Within r²SCAN+rVV10, a free-standing (1̄01) slab of monoclinic (P21/c) HfO₂ with 8 cation layers (4 H₂O adsorbed on each surface per 35 Å² cell) (remark: not checked against measurements) is found to have a diagonal component of the surface stress tensor along the 5.18 Å cell edge (tension positive) of 0.46 N/m and a surface stress in the in-plane direction orthogonal to the 5.18 Å edge of the surface cell (positive values tensile) of -0.07 N/m.